Q: What does PET-OMat-S (machine-learned potential) give for the (110) surface of MnSn4Te5 (I4) (13.8 Å film) (remark: not the ground state)?
A: The surface energy is 0.18 J/m2.

Q: What does MACE-MPA-0 (machine-learned potential) give for a (110) slab of HfAuAg (P4/mmm) (5.0 Å thick)?
A: The surface energy is 1.02 J/m2.

Q: What does MEAM (force field) give for a (10-10) slab of Mn5Ni (P-62m) (14.8 Å thick)?
A: The surface energy is 1.60 J/m2.

Q: What does PBEsol give for a (110) slab of LaAgZn2 (Fm-3m) (12.1 Å thick)?
A: The surface energy is 1.01 J/m2.